* Cu4PdSr2Sb3 (#115), Sr_{i}^{0} defect, calculated in a cell of 30 atoms: HSE06 hybrid DFT density of states within about 0.4 eV of the Fermi level 0.206 states/eV per atom
* NbW3Se6Te2 (Pm), Ta substituting for W (site 1 of 3), 1 in 6: HISS density of states within about 0.4 eV of the Fermi level 0.293 states/eV per atom
* Mn4AlSnC2 (P-6m2), neutral C vacancy, 32-atom cell: HSE06 hybrid DFT (remark: not the ground state) density of states within about 0.4 eV of the Fermi level 0.328 states/eV per atom, spin polarisation near the Fermi level 1.04 %, net spin moment of the cell 49.2 μB, largest spin moment on one atom 3.436 μB
* Ta3MoZn8 (P3m1): HSE06 hybrid DFT density of states within about 0.4 eV of the Fermi level 0.272 states/eV per atom
* SrPdSi (P213): SCAN+rVV10 density of states within about 0.4 eV of the Fermi level 0.277 states/eV per atom
* Mo3TiC2N2 (#156), Va_{Mo}^{0} defect (site 1 of 3), calculated in a cell of 32 atoms: r2SCAN meta-GGA (remark: doubtful: the cell isn't fully relaxed) density of states within about 0.4 eV of the Fermi level 0.469 states/eV per atom, spin polarisation near the Fermi level -10.20 %, net spin moment of the cell 2.812 μB, largest spin moment on one atom 0.486 μB
* BiTiHf (#62): DFT (PBEsol) density of states within about 0.4 eV of the Fermi level 0.812 states/eV per atom, shear modulus (Hill average) 50.38 GPa, Young's modulus (Hill average) 131.6 GPa, Poisson's ratio (Hill average) 0.306, longitudinal speed of sound in a polycrystal 3.951 km/s, transverse speed of sound in a polycrystal 2.088 km/s
* Ba2Sn2S3O3 (Fmmm): r2SCAN meta-GGA (remark: doubtful) density of states within about 0.4 eV of the Fermi level 0.243 states/eV per atom